Calculated properties

monoclinic Ba2SiSe4 (P21/m) by r2SCAN+rVV10 and r2SCAN -> strongest infrared line 418 cm-1, strongest infrared line's intensity 344 km/mol, total infrared intensity 1495 km/mol, highest polar longitudinal frequency 451 cm-1
rhombohedral Cu2FeSn3S8 (copper iron tin sulfide) (R-3m) by r2SCAN+U and PBEsol+U -> strongest infrared line 228 cm-1, strongest infrared line's intensity 2268 km/mol, total infrared intensity 4027 km/mol, highest polar longitudinal frequency 358 cm-1
tetragonal Cs3TiF7 (cesium titanium fluoride) (P4/mbm) by DFT (r2SCAN) -> strongest infrared line 552 cm-1, strongest infrared line's intensity 1510 km/mol, total infrared intensity 3186 km/mol, highest polar longitudinal frequency 637 cm-1
orthorhombic Cs2Te (cesium telluride) (Pnma) by r2SCAN+rVV10 and r2SCAN -> strongest infrared line 57 cm-1, strongest infrared line's intensity 52.3 km/mol, total infrared intensity 180 km/mol, highest polar longitudinal frequency 112 cm-1
monoclinic NaMnO2 by r2SCAN+U and HSE06 -> strongest infrared line 479 cm-1, strongest infrared line's intensity 1290 km/mol, total infrared intensity 2244 km/mol, highest polar longitudinal frequency 729 cm-1
Rb2Co(SO4)2·6H2O (P21/c) by r2SCAN+U and HSE06 -> strongest infrared line 3330 cm-1, strongest infrared line's intensity 3251 km/mol, total infrared intensity 28442 km/mol, highest polar longitudinal frequency 3510 cm-1
monoclinic Lu5Ru2O12 (lutetium ruthenium oxide) (C2/m) by r2SCAN and PBEsol+U -> strongest infrared line 330 cm-1, strongest infrared line's intensity 2560 km/mol, total infrared intensity 17547 km/mol, highest polar longitudinal frequency 798 cm-1
orthorhombic MgAlCrS4 (magnesium aluminum chromium sulfide) (Imma) by r2SCAN and PBEsol+U -> strongest infrared line 335 cm-1, strongest infrared line's intensity 621 km/mol, total infrared intensity 3261 km/mol, highest polar longitudinal frequency 438 cm-1
hexagonal Yb4OCl6 (P63mc) by DFT (r2SCAN) -> strongest infrared line 403 cm-1, strongest infrared line's intensity 543 km/mol, total infrared intensity 2043 km/mol, highest polar longitudinal frequency 432 cm-1
hexagonal Nd3UO6Cl3 (P63/m) by DFT (r2SCAN) -> strongest infrared line 521 cm-1, strongest infrared line's intensity 2164 km/mol, total infrared intensity 9618 km/mol, highest polar longitudinal frequency 601 cm-1
triclinic Na4PuO4(OH)3·2H2O (P-1) by r2SCAN and HSE06 -> strongest infrared line 2656 cm-1, strongest infrared line's intensity 2262 km/mol, total infrared intensity 14312 km/mol, highest polar longitudinal frequency 3748 cm-1
rhombohedral Cu3VSeS3 (R3m) by DFT (r2SCAN) -> strongest infrared line 446 cm-1, strongest infrared line's intensity 324 km/mol, total infrared intensity 467 km/mol, highest polar longitudinal frequency 454 cm-1
rhombohedral SbI3 (R-3) by r2SCAN+rVV10 and r2SCAN -> strongest infrared line 83 cm-1, strongest infrared line's intensity 496 km/mol, total infrared intensity 842 km/mol, highest polar longitudinal frequency 180 cm-1
orthorhombic BaSeO3 (Pnma) by DFT (r2SCAN) -> strongest infrared line 708 cm-1, strongest infrared line's intensity 633 km/mol, total infrared intensity 2181 km/mol, highest polar longitudinal frequency 812 cm-1
SrZnV2O7 (P21/c) by DFT (r2SCAN) -> strongest infrared line 717 cm-1, strongest infrared line's intensity 2193 km/mol, total infrared intensity 8822 km/mol, highest polar longitudinal frequency 989 cm-1
triclinic Fe2ScSnO6 (iron scandium tin oxide) (P1) by r2SCAN+U and HSE06 -> strongest infrared line 278 cm-1, strongest infrared line's intensity 1400 km/mol, total infrared intensity 9041 km/mol, highest polar longitudinal frequency 701 cm-1
orthorhombic Cd2ZnSe2S (Cmc21) by r2SCAN+rVV10 and r2SCAN -> strongest infrared line 171 cm-1, strongest infrared line's intensity 208 km/mol, total infrared intensity 1239 km/mol, highest polar longitudinal frequency 322 cm-1
trigonal SrAlSiH (P3m1) by DFT (r2SCAN) -> strongest infrared line 844 cm-1, strongest infrared line's intensity 3358 km/mol, total infrared intensity 7436 km/mol, highest polar longitudinal frequency 1356 cm-1
tetragonal MgZn2WN4 (magnesium zinc tungsten nitride) (I-42m) by DFT (r2SCAN) -> strongest infrared line 720 cm-1, strongest infrared line's intensity 3303 km/mol, total infrared intensity 8048 km/mol, highest polar longitudinal frequency 839 cm-1
trigonal ScInSnF6 (scandium indium tin fluoride) (P3m1) by r2SCAN+rVV10 and r2SCAN -> strongest infrared line 456 cm-1, strongest infrared line's intensity 1362 km/mol, total infrared intensity 3636 km/mol, highest polar longitudinal frequency 568 cm-1
ramsdellite-type TiO2 by DFT (r2SCAN) -> strongest infrared line 183 cm-1, strongest infrared line's intensity 2238 km/mol, total infrared intensity 5742 km/mol, highest polar longitudinal frequency 862 cm-1
rhombohedral Ag2Ta4O11 (silver tantalum oxide) (R-3c) by DFT (r2SCAN) -> strongest infrared line 304 cm-1, strongest infrared line's intensity 4047 km/mol, total infrared intensity 27699 km/mol, highest polar longitudinal frequency 890 cm-1
tetragonal Nd4Ni3O8 (neodymium nickel oxide) (I4/mmm) by r2SCAN+U and PBEsol+U -> strongest infrared line 290 cm-1, strongest infrared line's intensity 3412 km/mol, total infrared intensity 11768 km/mol, highest polar longitudinal frequency 611 cm-1
monoclinic Bi6CoO8(SO4)2 (C2) by r2SCAN+U and HSE06 -> strongest infrared line 1061 cm-1, strongest infrared line's intensity 2812 km/mol, total infrared intensity 21426 km/mol, highest polar longitudinal frequency 1199 cm-1
hexagonal InAlO3 (indium aluminum oxide) (P63/mmc) by DFT (r2SCAN) -> strongest infrared line 418 cm-1, strongest infrared line's intensity 1463 km/mol, total infrared intensity 3576 km/mol, highest polar longitudinal frequency 780 cm-1
monoclinic Pb2CdO2Cl2 (C2/m) by r2SCAN+rVV10 and r2SCAN -> strongest infrared line 287 cm-1, strongest infrared line's intensity 960 km/mol, total infrared intensity 3058 km/mol, highest polar longitudinal frequency 522 cm-1
MgNiFe4O8 (C2/m) by r2SCAN+U and HSE06 -> strongest infrared line 338 cm-1, strongest infrared line's intensity 2244 km/mol, total infrared intensity 11464 km/mol, highest polar longitudinal frequency 720 cm-1
chalcopyrite CdGeP2 by DFT (r2SCAN) -> strongest infrared line 345 cm-1, strongest infrared line's intensity 429 km/mol, total infrared intensity 1189 km/mol, highest polar longitudinal frequency 393 cm-1
orthorhombic Ca3GeO4Cl2 (Pnma) by DFT (r2SCAN) -> strongest infrared line 710 cm-1, strongest infrared line's intensity 554 km/mol, total infrared intensity 4728 km/mol, highest polar longitudinal frequency 786 cm-1
tetragonal Zn2CoO4 (zinc cobalt oxide) (P4122) by r2SCAN+U and HSE06 -> strongest infrared line 544 cm-1, strongest infrared line's intensity 1100 km/mol, total infrared intensity 4228 km/mol, highest polar longitudinal frequency 687 cm-1
monoclinic Ni3(PO4)2·8H2O (C2/m) by r2SCAN+U+rVV10 and HSE06 -> strongest infrared line 3189 cm-1, strongest infrared line's intensity 6970 km/mol, total infrared intensity 37506 km/mol, highest polar longitudinal frequency 3528 cm-1
orthorhombic Na3BeAlSi2O8 (P21212) by DFT (r2SCAN) -> strongest infrared line 947 cm-1, strongest infrared line's intensity 1555 km/mol, total infrared intensity 9057 km/mol, highest polar longitudinal frequency 1121 cm-1